When Ge–Ge bond oxidation in GeH₂(GeH₃)-GeH₃ (a germanium cluster model) by H₂O₂ in aqueous solution (extra explicit H2O: 4, etchant: 1 mol/L, mechanism: one-step oxidation) is calculated with r2SCAN-D4/SMD//B3LYP-D4 (remark: this method missed its lab check; another saddle is lower in this method; ωB97M-V's barriers for Ge and SiGe are far above those from measured etch rates), the activation free energy at 25 °C (largest rise from the reactants or any earlier minimum) is 129.8 kJ mol⁻¹ and the per-bond log10 TST rate (rate in s⁻¹) for 1 M etchant at T = 25 °C is -9.9.

When a single F adatom on Au(100) is calculated with DFT-PBEsol (remark: the same calculation in r2SCAN+rVV10 missed its lab check on barriers), the minimum activation energy for surface diffusion by hopping is 0.161 eV.

When an ordered monolayer of the sulfonic acid C6H6O3S (R-SO3H → RSO3* + H*, R = phenyl, H* on a surface anion) on clean AlN(101̄0) surface (packing density 2.59 molecules/nm², 2 per supercell) is calculated with rev-vdW-DF2 (remark: this kind of calculation missed its lab check), the d_SAM (top uncoated-surface atom to top adsorbate atom, excl. H) is 5.2 Å.

We ran transition-state theory with Eckart tunneling on PW6B95-D3(BJ)//ωB97X-D3(BJ) on the gas-phase abstraction Ni(Me-amd)2 + H → Ni(CH3NC(CH2)NCH3)(Me-amd) + H2 (Me-amd: N,N'-dimethylacetamidinate) (remark: not checked against measurements) and found that its log10 rate constant (cm3 molecule-1 s-1, 100 °C, high-P limit) is -13.6, its log10 rate constant (cm3 molecule-1 s-1, 200 °C, high-P limit) is -13.1, its log10 rate constant (cm3 molecule-1 s-1, 300 °C, high-P limit) is -12.6 and its log10 rate constant (cm3 molecule-1 s-1, 400 °C, high-P limit) is -12.3.

We ran PBEsol on HSE06 geometries on the (Ga_Si–S_Si) defect complex in diamond cubic silicon (charge 0, spin 1/2, about C3v symmetry, nucleus: S with 3 Si at 2.39 to 2.40 Å and 1 Ga at 2.59 Å, part of the defect, 2.39 Å from the atom with the most spin) (remark: probably depends on the cell's size; the isotropic part lacks core polarization) and found that its isotropic ³³S hyperfine constant is 188 MHz and its dipolar part T of the ³³S hyperfine tensor (A∥ = A_iso + 2T) is 1.35 MHz.

When an extra Ni atom in amorphous In2O3 (charge -1, mean over cells' lowest sites) is calculated with DFT-r2SCAN (remark: a learned potential made the glass; charge or spin leaves the guest in some cells), the QTAIM charge of Ni is 0.67 e and the net spin magnetization is 1 Bohr magnetons.

We ran LAK on r2SCAN geometries on an O atom (bonded to 1 In and 2 Ga at 1.83 to 2.09 Å) (the 3rd highest in coupling of 3 such) in amorphous In-Ga-O with In:Ga = 1:2 (quenched, defect-free, sample ID 6) (remark: such values missed their lab check; a learned potential made the glass) and found that its ¹⁷O quadrupolar coupling constant C_Q is 4.80 MHz.

We ran r2SCAN+rVV10 on a top Hf atom (originally bonded to 6 O) carrying 2 Me2amd (the surface has 2 H on its O atoms; Me2amd = N,N'-dimethylacetamidinate) on clean monoclinic HfO₂(1̄11) surface (lateral cell area of 1.31 nm²) (remark: a state may be metastable) and found that its outward displacement Δz of the hafnium atom is 0.06 Å and its residual coordination number of the Hf atom to the surface is 5.

When an In atom (bonded to 6 O; 3.17 Å from the defect) at interstitial H (charge +1; as a hydroxyl; nearest metals Zn at 2.4 Å, Zn at 2.4 Å, In at 2.7 Å, In at 2.9 Å and Ga at 3.0 Å) in amorphous In-Ga-Zn oxide (In:Ga:Zn = 3:1:1) is calculated with HSE06 on r2SCAN geometries (remark: such values missed their lab check, which had only other elements; a learned potential made the glass; the sign means little, as η is near 1), the nuclear quadrupole interaction constant C_Q(¹¹⁵In) is -110 MHz.

When an In atom (bonded to 5 O; 3.74 Å from the defect) at an O vacancy holding two H (charge 0; as two H on metals; the missing O was bonded to 1 In and 2 Zn; nearest metals Zn at 2.0 Å, In at 2.1 Å, Zn at 2.3 Å, In at 3.4 Å and In at 3.4 Å) in amorphous In-Zn-O with In:Zn = 2:1 is calculated with DFT-r2SCAN (remark: not checked against measurements; a learned potential made the glass; with the core hole its sign may differ), the In 1s binding energy shift without final-state effects, relative to the In average in the defect-free film is 0.23 eV and the initial-state contribution to the In 1s binding energy shift, referenced to the same atom with no defect present is 0.06 eV.

We ran DFT-HSE06 on hexagonal Cu₉Mg₂Y (No. 194) (r2SCAN lattice parameters and atomic positions) and found that its average Fermi velocity is 6.90 ×10⁵ m/s.

When an O atom (of a hydroxyl; neighbours Zn at 2.01 Å (which has 4 O), Zn at 2.14 Å (4 O), In at 2.49 Å (6 O); H at 0.976 Å; 0.98 Å from the defect) at interstitial H (charge +1; as a hydroxyl; nearest metals Zn at 2.4 Å, Zn at 2.4 Å, Zn at 2.6 Å, Zn at 2.6 Å and In at 2.7 Å) in amorphous In-Zn-O with In:Zn = 1:5 is calculated with r2SCAN with half a core hole (remark: such values missed their lab check; a learned potential made the glass), the O K-edge onset energy relative to that of the same atom in the defect-free cell is 2.10 eV and the centre-of-gravity shift of the O K-edge absorption spectrum with respect to the same atom in the defect-free cell is 1.24 eV.

When Cu(hfac)(cod) adsorbed on Al/Cu-terminated θ-CuAl2(101) (cod: 1,5-cyclooctadiene, hfac: hexafluoroacetylacetonate) is calculated with detailed balance with unit sticking on r2SCAN+rVV10//rev-vdW-DF2 (remark: the same calculation in rev-vdW-DF2 missed its lab check on binding energies), the log10 k_des (s⁻¹) at 200 °C is -10.9, the log10 k_des (s⁻¹) at 300 °C is -5.7 and the log10 k_des (s⁻¹) at 400 °C is -2.0.

When N_O in polar orthorhombic hafnium oxide (No. 29) (O sublattice position coordinated by 3 Hf atoms, mean separation 2.10 Å, total spin magnetization 0 μB (charge state +3), 1 μB (charge state +2)) is calculated with DFT-HSE06 (remark: it has rearranged away from the named sites), the transition level ε(+3/+2) measured from the VBM is 1.61 eV and the transition level ε(+3/+2) measured down from the CBM is 4.48 eV.

We ran r2SCAN+rVV10 on perovskite CaTiO3 with 6 Ba for Ca and 6 Hf for Ti in 8 formula units (one quasi-random cell, stress-free, space group P1) (remark: not checked against measurements) and found that its VBM O fraction is 0.99, its Ti contribution to the conduction band minimum is 0.68, its Hf contribution to the conduction band minimum is 0.21 and its O contribution to the conduction band minimum is 0.07.

When a gain peak (mostly the O-H stretch of OH bonded to Si) in the infrared difference spectrum (after less before, reacting groups only, field normal to the surface, 20 cm-1 line width) of the step O-HfI3* + NH3 → O-HfI2(NH2)* + HI (earlier: HfI4 binds at O-H and loses I as HI) on OH-terminated α-cristobalite SiO₂(101) with 4.9 single Si-OH groups per nm² (lateral cell size 1.6 nm²) is calculated with r2SCAN+rVV10 (remark: not checked against measurements; the product may have lower forms), the gain in integrated IR intensity per cell, taken as that of one line of matching height is 5.7 km/mol.

When Cr_Al in α-alumina (q = -1, S = 2, approximate C1 symmetry) is calculated with DD-PBE0 on HSE06 geometries, the combined contribution of all aluminum atoms to the net spin magnetisation is 0.03 electrons, the combined contribution of all chromium atoms to the net spin magnetisation is 3.65 electrons and the combined contribution of all oxygen atoms to the net spin magnetisation is 0.32 electrons.

We ran DFT-r2SCAN on H_i at the Σ5 (210)[001] STGB in fcc Cu (H at one atom per 0.14 nm² of GB, loading along the GB normal at 0 K, no Poisson relaxation, 30-site bicrystal cell, narrowest dimension 3.6 Å, GB separation 12 Å, strain from clean bicrystal length L0, σ > 0 in tension) (remark: not fully relaxed) and found that its normal stress σ at a strain of 12.75% is 9.7 GPa, its normal stress σ at a strain of 13.5% is 9.1 GPa and its normal stress σ at a strain of 15% is 9.7 GPa.

When the reaction Si-C + HBr → Si-Br + H-C of one molecule with one Si-C bond in organosilicate glass (SiCOH) with 25% of its bridges as Si-CH₂-Si (Si₃₂C₁₆O₄₈H₃₂ model) (transition state for one representative 1.85 Å Si–C bond, attacked Si coordinated by 2 O and 2 C, leaving C by 2 H and 2 Si at 110°, 110° and 111° to that bond) is calculated with r2SCAN+rVV10 (remark: the glass is a bond-switching model), the partial-Hessian imaginary frequency (remaining host atoms fixed) is 88 cm⁻¹, the separation between the Si under attack and the departing C is 2.44 Å, the d(Si–Br) between the attacked atom and the Br from the molecule is 2.95 Å, the Br(molecule)–H(transferred) distance is 2.27 Å and the distance between the leaving C and the transferred H is 1.14 Å.

We ran harmonic transition-state theory on rev-vdW-DF2 on the reaction MoCp(CO)2(NO)* → Mo(cyclo[CCHCHCHCH])(CO)2(NO)* + H* on Mo(110) precovered with 9.1 CO per nm² (1.75 nm² cell) (remark: this method missed its lab check on clean surfaces' barriers; an adsorbed state may be short-lived; the barrier may be too high, as the path starts above the reactants' lowest state; the layer rearranges into a higher form than its reference, and a lower one may exist; may be too fast, as any rise to the separated fragments isn't counted) and found that its 200 °C forward rate constant, log10(k/s⁻¹) is -14.8, its 300 °C forward rate constant, log10(k/s⁻¹) is -10.0 and its 400 °C forward rate constant, log10(k/s⁻¹) is -6.7.

We ran r2SCAN+rVV10 on SnS-type SiSe monolayer, uncharged 180° domain wall (two domain walls in 10 unit cells, started at a row with the metal on top) (remark: not checked against measurements; the wall may be at a saddle, and functionals differ widely) and found that its domain wall formation energy (< 0 when stripe domains are lower in energy) is 274.08 meV/Å, its domain-wall width from the steepest row-to-row gradient is 3.8 Å and its maximum polar displacement between domain walls normalized to the single-domain value is 1.07.

We ran DFT-r2SCAN on an In atom (with a share of the trapped electrons; neighbours O at 2.07, 2.19 and 2.27 Å; nearest metal In at 3.05 Å; 4.07 Å from the defect) at interstitial H (charge -1; as a hydroxyl; nearest metals In at 2.6 Å, In at 2.7 Å, In at 2.8 Å, In at 2.8 Å and In at 2.9 Å) in amorphous In2O3 (remark: such values missed their lab check, which had only other elements; a learned potential made the glass; metals trap two of the electrons, and in HSE06 such forms are almost never as stable as charge +1; includes a lasting rearrangement of the glass) and found that its nuclear quadrupole interaction constant C_Q(¹¹⁵In) is -334 MHz and its EFG asymmetry parameter η is 0.55.

We ran DFT-r2SCAN on the (Mg_In–P_In) defect complex in zinc-blende indium phosphide (No. 216) (charge +1, Cs symmetry, atom: the defect's Mg, with 4 P as neighbours) (remark: further local modes may be missing) and found that its largest wavenumber from the one-atom partial Hessian (rest of the lattice frozen) is 291 cm⁻¹, its single-atom vibrational frequency along the axis of intermediate stiffness with all other atoms frozen is 272 cm⁻¹ and its Einstein wavenumber along the softest principal axis (all other atoms fixed) is 236 cm⁻¹.

When an extra Rh atom in hydrogenated amorphous carbon (a-C:H) with 36% H (charge +1, Fermi level at mid-gap, mean over cells' lowest sites) is calculated with DFT-r2SCAN (remark: not checked against measurements; the glass is a bond-switching model; the glass settled further in some cells), the solution energy referenced to bulk Rh is 2.69 eV and the insertion energy relative to an isolated Rh atom is -2.71 eV.